Crystal	Symmetry	System	Method	Remark	Result
ZrTe5	Cmcm, No. 63	Pd atom occupying a Zr lattice site (Pd_Zr), doped with 16.7% palladium	HSE06 hybrid DFT	-	computed gap between the highest occupied and lowest unoccupied levels 0.000 eV
Sc2S3	Fddd, No. 70	Sb atom occupying a Sc lattice site (Sb_Sc) (site 1 of 2), on 1 of 16 sublattice sites	HSE06 hybrid DFT	-	substitutional energy 5.20 eV
RbLiCdTe2	I-4m2, No. 119	-	HSE06 hybrid DFT	-	electron band mass 0.18 m₀
SrMg2AuGa	I4mm, No. 107	neutral Mg antisite on the Ga site (Mg_Ga), supercell size: 25 atoms, reference: pure elements	OFR2	doubtful: it includes the strain energy of another functional's geometry	formation energy E_f 0.81 eV